Calculated properties

SevenNet-l3i5 (machine-learned potential) predicts that Ca2RhN2 (space group I4/mmm) has a lowest optical phonon frequency at Γ (imaginary shown as negative) of 127.5 cm⁻¹.